According to r²SCAN, BaMgGe (Pnma) (remark: doubtful: the gap is so narrow that the bands may be inverted) has a mean electron effective mass of 0.88 electron masses. At the LDA level, orthorhombic RbKNaF3 (rubidium potassium sodium fluoride) (Imm2) (remark: doubtful: it includes the strain energy of another functional's geometry) shows an energy of mixing from RbNa2F3 and RbK2F3 in the Immm structure of 25.08 meV/atom. At the PBEsol+DMFT level, alpha-vanadium pentoxide (+1.5% uniaxial strain along [010]) shows a largest lasting moment of a d shell in the paramagnet of 0.059 μB and a largest instantaneous moment of a d shell of 1.462 μB. According to PET-OMAD-S (machine-learned potential), cubic Mg6Bi2N (magnesium bismuth nitride) (Fm-3m) has a lowest optical phonon at the zone centre (negative if imaginary) of 73.53 cm⁻¹. According to PBEsol+DMFT, cubic Li-Ru-In compound LiRuIn2 (Fm-3m) has a largest lasting moment of a d shell in the paramagnet of 0.127 μB, a largest instantaneous moment of a d shell of 1.435 μB and a mass enhancement of the quasiparticles of 1.158. At the r²SCAN level, tetragonal Ti-Ni-Cu compound TiNiCu (I4mm) shows a lattice constant a of 3.103 Å, a lattice constant c of 7.867 Å, a density of 7.459 g/cm³ and a mean distance to the nearest neighbour of 2.531 Å. According to LDA, LiAgGa2S4 (I-42m) (-1.2% biaxial strain in the (001) plane) (remark: without LO-TO splitting) has a highest zone-center phonon frequency of 456 cm⁻¹. At the r²SCAN+SOC level, orthorhombic RuPtO4 (ruthenium platinum oxide) (Cmmm) shows a density of states within about 0.4 eV of the Fermi level of 0.379 states/eV per atom, a largest spin moment on one atom of 0.817 μB and a largest orbital moment on one atom, in size of 0.045 μB. According to r²SCAN, InGaAl2Sb4 (Cm) has a volume of 30.6 Å³ per atom. At the MS-B86bl level, trigonal SnSi2Ge3 (P3m1) shows a volume of 23.8 Å³ per atom. At the PBEsol level, LaScRhSi2 (I-4m2) shows a lowest optical phonon at the zone centre (negative if imaginary) of 125.3 cm⁻¹, a resistivity from phonons at 300 K (in the basal plane) of 52.63 μΩ cm, a resistivity from phonons at 300 K (along c) of 86.03 μΩ cm, an electron-phonon coupling constant λ of 0.428 and an electrons' mean free path at 300 K of 4.346 nm. According to PBEsol+D3(BJ), triclinic K6B2Sb2AsP (P1) (remark: doubtful: it includes the strain energy of another functional's geometry) has an energy of mixing from K6B2AsP3 and K6B2Sb3As in the P1 structure of -0.647 meV/atom. At the r²SCAN level, BaYAgSTeSe (Cmc21) shows a bulk modulus of 47 GPa. At the HSEsol level, trigonal Ge2NiF6 (P-3) shows a calculated band gap of 4.82 eV. At the PBEsol level, trigonal FrLi3S2 (francium lithium sulfide) (P-3m1) (-2% biaxial strain in the (10-10) plane) (remark: without LO-TO splitting) shows a highest zone-center phonon frequency of 665 cm⁻¹. At the r²SCAN-L level, FeCr2S4 (C2/m) (at 3 GPa) shows a density of states within about 0.2 eV of the Fermi level of 0.687 states/eV per atom.